Simulation summary

Task: estimate the HSE06 result for monoclinic LuTa3O9 (P21/m, #11).
Answer: calculated band gap 5.0 eV

Q: What does G0W0 with spin-orbit coupling give for orthorhombic HgBe2Se3 (Fdd2, #43)?
A: The calculated band gap is 2.8 eV.